* Ga2SiO3 [P-1]: r²SCAN atomic volume 15.1 Å3/atom
* BaSnNbN3 [C2]: r²SCAN atomic volume 19.2 Å3/atom